First-principles data

CaNi4O6 (space group Cmcm) | r2SCAN | shear modulus: 77 GPa | Young's modulus: 203 GPa
Co4Ni3 (space group P63/m) | r2SCAN | shear modulus: 101 GPa | Young's modulus: 264 GPa
ZnV3O7 (space group Pnma) | r²SCAN+U | shear modulus: 38 GPa | Young's modulus: 98 GPa
CaScBi (space group I4/mmm) | PBEsol | shear modulus: 28 GPa | Young's modulus: 71 GPa
KCaBr3 (space group Pnma) | r²SCAN+rVV10 | shear modulus: 10 GPa | Young's modulus: 27 GPa
Cu3Ru4O12 (space group Im-3) | r2SCAN | shear modulus: 109 GPa | Young's modulus: 284 GPa
La18Ni12O41 (space group Cm) | r²SCAN+U | shear modulus: 67 GPa | Young's modulus: 173 GPa
YPd6Cd5 (space group P2/m) | r2SCAN | shear modulus: 21 GPa | Young's modulus: 60 GPa